[HSE06 hybrid DFT] GeSi3 (P-4m2), Ag on Ge's site, an ordered alloy (remark: this method missed its lab check on levels): emission width at 300 K (hole capture at charge -1) = 0.20 eV
[HSE06 hybrid DFT] ScAl7N8 (Cm), Ru on Sc's site, an ordered alloy: emission width at 300 K (hole capture at charge 0) = 0.61 eV
[HSE06 hybrid DFT] hexagonal lanthana, substitutional tungsten impurity at the lanthanum site (W_La): emission width at 300 K (hole capture at charge +2) = 0.71 eV
[DD-RSH-CAM] 4H-silicon carbide, substitutional potassium impurity at the silicon site (K_Si), on the 2a site with 4 C neighbours at a mean 1.88 Å: emission width at 300 K (hole capture at charge -1) = 0.33 eV
[DD-RSH-CAM] Al7BN8 (Cm), substitutional tin impurity at the aluminum site (Sn_Al), an ordered alloy, on the 4b site with 4 N neighbours at a mean 1.90 Å (remark: a charge may not be stable; this method missed its lab check on levels): emission width at 300 K (hole capture at charge 0) = 0.78 eV
[DD-RSH-CAM] magnesia (Fm-3m), substitutional bismuth impurity at the magnesium site (Bi_Mg) (remark: a charge may not be stable): emission width at 300 K (electron capture at charge +2) = 0.84 eV
[DD-RSH-CAM] 2H-WSe2 (P63/mmc), Si on Se's site: emission width at 300 K (electron capture at charge 0) = 0.29 eV
[DD-RSH-CAM] cubic yttria, substitutional boron impurity at the yttrium site (B_Y), on the 8a site with 6 O neighbours at a mean 2.28 Å: emission width at 300 K (electron capture at charge +1) = 0.73 eV
[HSE06 hybrid DFT] ordered In0.75Al0.25As (P-43m), substitutional chromium impurity at the indium site (Cr_In), an ordered alloy (remark: this method missed its lab check on levels): emission width at 300 K (hole capture at charge -1) = 0.24 eV
[HSE06 hybrid DFT] C (Fd-3m), Cl on C's site: emission width at 300 K (electron capture at charge +1) = 0.57 eV
[HSE06 hybrid DFT] zinc-blende indium(III) phosphide, iron at an interstitial site (Fe_i) (remark: a lower state may be missing; this method missed its lab check on levels): emission width at 300 K (electron capture at charge +2) = 0.24 eV
[HSE06 hybrid DFT] zinc-blende AlP (F-43m), interstitial Ni (remark: a lower state may be missing; this method missed its lab check on levels): emission width at 300 K (electron capture at charge +1) = 0.29 eV
[HSE06 hybrid DFT] wurtzite AlN (P63mc), Cd on Al's site (remark: not checked against measurements): emission width at 300 K (electron capture at charge 0) = 0.54 eV
[HSE06 hybrid DFT] α-silicon nitride (P31c), zinc at an interstitial site (Zn_i) (remark: a lower state may be missing; this method missed its lab check on levels): emission width at 300 K (electron capture at charge +2) = 0.67 eV
[DD-RSH-CAM] B-tantala (C2/c), substitutional scandium impurity at the tantalum site (Sc_Ta): emission width at 300 K (electron capture at charge -1) = 0.84 eV
[DD-RSH-CAM] sinoite (disilicon dinitride oxide), substitutional boron impurity at the nitrogen site (B_N): emission width at 300 K (hole capture at charge -1) = 0.72 eV
[DD-RSH-CAM] rhombohedral LN (R3c), substitutional indium impurity at the lithium site (In_Li): emission width at 300 K (hole capture at charge +1) = 0.68 eV
[DD-RSH-CAM] c-indium(III) oxide, substitutional ruthenium impurity at the indium site (Ru_In), on the 8a site with 6 O neighbours at a mean 2.18 Å: emission width at 300 K (hole capture at charge +1) = 0.60 eV
[HSE06 hybrid DFT] ordered Hf0.5Zr0.5O2 (Cmmm), substitutional tantalum impurity at the zirconium site (Ta_Zr) (remark: this method missed its lab check on levels): emission width at 300 K (hole capture at charge 0) = 0.76 eV
[DD-RSH-CAM] zinc-blende GeSi (F-43m), Y on Ge's site (remark: not converged with the cell's size; a charge may not be stable; this method missed its lab check on levels): emission width at 300 K (electron capture at charge 0) = 0.27 eV
[DD-RSH-CAM] germanium-I, substitutional sulfur impurity (S_Ge) (remark: an unsure finite-size correction; this method missed its lab check on levels): emission width at 300 K (hole capture at charge 0) = 0.17 eV
[HSE06 hybrid DFT] alpha-Al2O3 (R-3c), Pt on Al's site: emission width at 300 K (electron capture at charge +1) = 0.90 eV
[HSE06 hybrid DFT] silicon carbodiimide nitride (Aea2), substitutional arsenic impurity at the carbon site (As_C) (remark: a lower state may be missing; this method missed its lab check on levels): emission width at 300 K (electron capture at charge 0) = 0.65 eV
[HSE06 hybrid DFT] monoclinic HfO2 (P21/c), Nb on Hf's site (remark: this method missed its lab check on levels): emission width at 300 K (hole capture at charge 0) = 0.67 eV